Simulation summary

- *CH$_3$CH$_2$I → *CH$_2$CH$_2$I + *H over Ir(111): rev-vdW-DF2 (remark: further bonds break past the saddle) C-H bond length in the transition state (breaking bond) 1.19 Å, TS imaginary mode frequency with a frozen slab (absolute value) 78 cm^-1, net Bader charge on the adsorbate in the activated complex 0.25 e, zero-point energy correction to the forward activation energy -0.10 eV